First-principles data

DFT (r2SCAN) gives At3Ba4ClH4 (space group I4mm) a lowest zone-center optical phonon frequency (negative if imaginary) of 44.83 cm⁻¹, an average ε∞ of 4.158, a static refractive index n(0) averaged over directions of 2.039 and a ne − no of -0.008.
DFT-PBEsol gives Ca6S6Se2Sn (space group Fm-3m) a lowest zone-center optical phonon frequency (negative if imaginary) of 86.60 cm⁻¹ and a ne − no of 0.000.